When cubic erbium platinum phosphide (ErPtP) in F-43m is calculated with rVV10+U, the density of states within about 0.2 eV of the Fermi level is 0.039 states/eV per atom, the spin polarisation near the Fermi level is -6.32 %, the shear modulus (Hill average) is 18.92 GPa, the Young's modulus (Hill average) is 53.57 GPa, the elastic constant C11 is 135.8 GPa and the elastic constant C12 is 91.88 GPa.

When cubic niobium rhodium silicide (NbRhSi) in F-43m is calculated with PBEsol, the elastic constant C44 is 99.87 GPa, the Poisson's ratio (Hill average) is 0.321, the longitudinal speed of sound in a polycrystal is 6.450 km/s, the transverse speed of sound in a polycrystal is 3.309 km/s and the elastic Debye temperature is 432.1 K.